DFT results

formula, symmetry, system, theory, remark, surface formation energy [J m-2]
Ag2CdSiSeTe3, Cm, "(010) surface, 4.4 Å film", HSE06, -, 0.25
Mg3Bi2, R-3c, "(0001) surface, 11.5 Å film", MS-PBEl, doubtful: it includes the strain energy of another functional's geometry, 0.32
Sr4Sb2O, I4mm, "(100) surface, 12.3 Å film", PBEsol, -, 0.78
tetragonal Ag8Rh, I4/mmm, "(100) face, 8.5 Å film", PBEsol, -, 1.24
monoclinic Ni8PtV2, C2/m, "(100) face, 12.4 Å film", PBEsol, -, 3.13
Ti3Cu2, I4/mmm, "(110) surface, 4.3 Å film", BEEF-vdW, doubtful: it includes the strain energy of another functional's geometry, 1.70
CaPdSeO6, P312, "(11-20) surface, 5.0 Å film", HISS, doubtful: it includes the strain energy of another functional's geometry, 1.27
trigonal AlGa3PSb3, P3m1, "(11-20) face, 8.4 Å film", HSE06, -, 0.44
tetragonal InScLa, P4/nmm, "(100) face, 9.4 Å film", PBEsol, "doubtful: the cells may differ in a second way, such as a distortion that only some of them made, so their differences needn't come from the stated change", 1.06
tetragonal ordered Mg0.8Zn0.2In, P4/mmm, "(101) face, 9.4 Å film", PET-MAD-S 1.6 (machine-learned potential), -, 0.62
rhombohedral ScLa2, R32, "(10-10) face, 5.3 Å film", BEEF-vdW, doubtful: it includes the strain energy of another functional's geometry, 0.89
orthorhombic Ba3GeO, Pnma, "(001) face, 3.7 Å film", PBEsol, -, 0.54
HfTaVC2, R3m, "(11-20) surface, 9.3 Å film", r2SCAN+D3(BJ)-ATM, -, 3.46
BaNCOI, Pnma, "(001) surface, 17.7 Å film", HSE12s, doubtful: it includes the strain energy of another functional's geometry, 0.29
CuGe, P63/mmc, "(10-10) surface, 13.1 Å film", PBEsol, -, 1.06
monoclinic AlVO3, P2_1/m, "(100) face, 14.7 Å film", HSE06, not the ground state, 1.57